{"formula": "SiO2/4H-SiC(1-100) interface", "case": "C atom (bonded to 1 C at 1.33 Å and 3 Si at 1.97 to 1.99 Å; bonded to the added C; 0.2 Å into the 4H-SiC from the interface) at interstitial C (charge 0; 1.0 Å into the amorphous SiO2 from the interface) in a stack", "xc": "PBEsol ΔSCF on HSE06 geometries", "remark": "atoms' shifts narrowly missed their lab check; one small model of the interface; includes a wider rearrangement of the stack; atoms move off their sites", "core-level C 1s binding-energy shift (relative to the mean line inside the 4H-SiC without the defect) [eV]": 2.23, "initial-state part of the C 1s shift (relative to the mean line inside the 4H-SiC without the defect) [eV]": 1.72, "final-state (screening) part of the C 1s shift (relative to the mean line inside the 4H-SiC without the defect) [eV]": 0.51}
{"formula": "a-SiO2 with OH coverage of 4.1 nm⁻²", "case": "C atom (in C2H7O3Si; bonded to 3 H and O; one of 2 alike) of the adsorbed product of the step O-Si(OMe)3* + H2O → O-Si(OH)(OMe)2* + MeOH (earlier: Si(OMe)4 binds at O-H and loses OMe as MeOH), adsorption density 0.69 nm⁻²", "xc": "PBEsol ΔSCF on r2SCAN+rVV10 geometries", "remark": "not checked against measurements; one small patch, and a learned potential made the glass; the surface is metastable, as it has a lower form; the product may have lower forms", "core-level C 1s binding-energy shift (relative to C bonded to 3 H and O in gaseous Si(OMe)4) [eV]": -0.11}
{"formula": "bare β-Ga2O3(010)", "case": "C atom (bonded to 3 H and N; 2.6 Å above the adsorbate-free surface's top heavy atom; one of 5 alike) of intact adsorbed HfCp(NMe2)3, coverage 0.73 per nm²", "xc": "PBEsol ΔSCF on r2SCAN+rVV10 geometries", "remark": "not checked against measurements; the surface is metastable, as it has a lower form; partly dissociated, with a bond stretched by over 18%; a bond of the surface opens", "core-level C 1s binding-energy shift (relative to C bonded to 3 H and N in gaseous HfCp(NMe2)3) [eV]": 0.58}
{"formula": "Ru(0001) (clean surface)", "case": "C atom (in C14H18Ru; bonded to H and 2 C, and to Ru of the surface; C-C 1.44 Å, C-surface Ru 2.26 Å; one of 2 alike) of reacted Ru(EtCp)2 (rearranged), adsorption density 0.99 nm⁻²", "xc": "r2SCAN ΔSCF on r2SCAN+rVV10 geometries", "remark": "not checked against measurements; other products may be lower", "core-level C 1s binding-energy shift (relative to C bonded to H, 2 C and Ru in gaseous Ru(EtCp)2, a mean over 8 such atoms, after adding the adsorbate-free surface's work function) [eV]": -0.63, "initial-state part of the C 1s shift (relative to C bonded to H, 2 C and Ru in gaseous Ru(EtCp)2, a mean over 8 such atoms, after adding the adsorbate-free surface's work function) [eV]": 1.71, "final-state (screening) part of the C 1s shift (relative to C bonded to H, 2 C and Ru in gaseous Ru(EtCp)2, a mean over 8 such atoms, after adding the adsorbate-free surface's work function) [eV]": -2.34}
{"formula": "(0001) surface of β-Si3N4 with NH2 and NH coverages of 6.0 and 6.0 nm⁻²", "case": "C atom (in a molecule with no bond to the surface; bonded to 2 H and 2 C) of intact adsorbed EtCOOH, adsorption density 0.67 nm⁻²", "xc": "r2SCAN ΔSCF on r2SCAN+rVV10 geometries", "remark": "not checked against measurements", "core-level C 1s binding-energy shift (relative to C bonded to 2 H and 2 C in gaseous EtCOOH) [eV]": -1.86, "initial-state part of the C 1s shift (relative to C bonded to 2 H and 2 C in gaseous EtCOOH) [eV]": -0.93, "final-state (screening) part of the C 1s shift (relative to C bonded to 2 H and 2 C in gaseous EtCOOH) [eV]": -0.93}
{"formula": "bare InP (110) substrate", "case": "C atom (bonded to 3 H and C; one of 2 alike) of intact adsorbed acetylacetone (enol), adsorption density 0.68 nm⁻²", "xc": "PBEsol ΔSCF on r2SCAN+rVV10 geometries", "remark": "not checked against measurements", "core-level C 1s binding-energy shift (relative to C bonded to 3 H and C in gaseous Hacac, a mean over 2 such atoms) [eV]": -0.68}
{"formula": "Al2O3(0001) (α phase, clean surface)", "case": "C atom (bonded to 3 H and N) of intact adsorbed HNEtMe, adsorption density 0.73 nm⁻²", "xc": "PBEsol ΔSCF on r2SCAN+rVV10 geometries", "remark": "not checked against measurements", "core-level C 1s binding-energy shift (relative to C bonded to 3 H and N in gaseous HNEtMe) [eV]": 0.15}
{"formula": "gaseous ethylmethylamine (HNEtMe)", "case": "C atom (bonded to 2 H, N and C), isolated molecule", "xc": "CCSD(T) with a fixed core hole on r2SCAN+rVV10 geometries", "core-level C 1s binding-energy shift (relative to C bonded to 4 H in gaseous CH4) [eV]": 0.46}
{"formula": "bare anatase-phase TiO2 (101) substrate", "case": "C atom (bonded to 3 H and C; one of 2 alike) of intact adsorbed acetone, adsorption density 0.86 nm⁻²", "xc": "HSE06 ΔSCF on r2SCAN+rVV10 geometries", "remark": "not checked against measurements", "core-level C 1s binding-energy shift (relative to C bonded to 3 H and C in gaseous acetone) [eV]": 0.02}
{"formula": "fluorinated m-HfO2(-111) at a coverage of 18.3 F atoms nm⁻²", "case": "C atom (bonded to 3 H and N; one of 3 alike) of intact adsorbed NMe3, adsorption density 0.76 nm⁻²", "xc": "PBEsol ΔSCF on r2SCAN+rVV10 geometries", "remark": "not checked against measurements; the surface is metastable, as it has a lower form; a bond of the surface opens", "core-level C 1s binding-energy shift (relative to C bonded to 3 H and N in gaseous NMe3) [eV]": 0.69}
{"formula": "bare RuAl (110) substrate", "case": "C atom (bonded to 2 C and O, and to Ru of the surface; one of 2 alike) of intact adsorbed acetylacetone (enol), adsorption density 1.00 nm⁻²", "xc": "PBEsol ΔSCF on r2SCAN+rVV10 geometries", "remark": "not checked against measurements", "core-level C 1s binding-energy shift (relative to C bonded to O and 2 C in gaseous Hacac, C-O 1.25 Å, C-C 1.43 to 1.50 Å, after adding the adsorbate-free surface's work function) [eV]": -2.05}
{"formula": "hydroxylated wurtzite ZnO(0001) surface with 5.6 OH per nm² in bridge sites", "case": "C atom (bonded to 2 H, C and Zn, and to Zn of the surface) of intact adsorbed ZnEt2, adsorption density 0.92 nm⁻²", "xc": "HSE06 ΔSCF on r2SCAN+rVV10 geometries", "remark": "not checked against measurements; the slab has an unscreened polarization field; at best metastable, as a reacted form is lower; a bond of the surface opens", "core-level C 1s binding-energy shift (relative to C bonded to 2 H, C and Zn in gaseous ZnEt2) [eV]": -1.76}
{"formula": "bare AlN (10-10) substrate", "case": "C atom (bonded to H and 2 C, and to Al of the surface; one of 2 alike) of adsorbed HfCp(NMe2)3 (with a ligand detached from its metal), adsorption density 0.59 nm⁻²", "xc": "PBEsol ΔSCF on r2SCAN+rVV10 geometries", "remark": "not checked against measurements; partly dissociated, with a bond stretched by over 18%; at best metastable, as a reacted form is lower", "core-level C 1s binding-energy shift (relative to C bonded to H, 2 C and Hf in gaseous HfCp(NMe2)3) [eV]": -0.45}
{"formula": "ZrO2(-111) (monoclinic, hydroxylated, bridging OH at 4.5 nm⁻²)", "case": "C atom (in CH3AlCl; bonded to 3 H and Al) of the adsorbed product of the step O-H* + AlMe2Cl → O-AlMeCl* + CH4, adsorption density 0.75 nm⁻²", "xc": "r2SCAN ΔSCF on r2SCAN+rVV10 geometries", "remark": "not checked against measurements; the product may have lower forms", "core-level C 1s binding-energy shift (relative to C bonded to 3 H and Al in gaseous AlMe2Cl) [eV]": -1.70, "initial-state part of the C 1s shift (relative to C bonded to 3 H and Al in gaseous AlMe2Cl) [eV]": -0.55, "final-state (screening) part of the C 1s shift (relative to C bonded to 3 H and Al in gaseous AlMe2Cl) [eV]": -1.15}
{"formula": "OH- and H-passivated Si(100)-2×1 (one of each per dimer, OH lining one side of the row and H the other)", "case": "C atom (in a molecule with no bond to the surface; bonded to 2 H and 2 C) of intact adsorbed EtCOOH, adsorption density 0.85 nm⁻²", "xc": "HSE06 ΔSCF on r2SCAN+rVV10 geometries", "remark": "not checked against measurements; the surface is metastable, as it has a lower form; at best metastable, as a reacted form is lower", "core-level C 1s binding-energy shift (relative to C bonded to 2 H and 2 C in gaseous EtCOOH) [eV]": -1.19}
{"formula": "Pd(111) (clean surface)", "case": "C atom (bonded to 3 H and C) of intact adsorbed EtSH, adsorption density 0.95 nm⁻²", "xc": "r2SCAN ΔSCF on r2SCAN+rVV10 geometries", "remark": "not checked against measurements", "core-level C 1s binding-energy shift (relative to C bonded to 3 H and C in gaseous EtSH, after adding the adsorbate-free surface's work function) [eV]": -0.88, "initial-state part of the C 1s shift (relative to C bonded to 3 H and C in gaseous EtSH, after adding the adsorbate-free surface's work function) [eV]": 1.26, "final-state (screening) part of the C 1s shift (relative to C bonded to 3 H and C in gaseous EtSH, after adding the adsorbate-free surface's work function) [eV]": -2.14}